Sn substituting for As (site 3 of 3) in Al6P2As3Sb [P3m1] (1 in 9) was studied in r²SCAN+D3(BJ)-ATM, where its calculated widest DOS gap near the Fermi level E_F equals 0.875 eV and its calculated E_gap (HOMO-LUMO) equals 0.000 eV.
As incorporated on the Te sublattice (As_Te) (site 1 of 4) in Hf3S2Te4 [P3m1] (1-in-16 replacement) was studied in HSE06+D3(BJ), where its substitution energy equals 0.93 eV.